Simulation summary

## SnGeSb4Se4Te4 (Cm)
HSE06 results
remark: doubtful: it includes the strain energy of another functional's geometry
alloy formation enthalpy from the R3m parent compounds GeSb2Se2Te2 and SnSb2Se2Te2: 0.147 meV atom⁻¹